Calculated properties

Crystal & Symmetry & Theory & Formation energy [eV atom⁻¹] \\
\hline
SnMoTi$_2$ & Cmcm & DFT-PBEsol & -0.39 \\
AuMn$_3$N & P$\bar{4}$m2 & DFT-HSE06 & -0.42 \\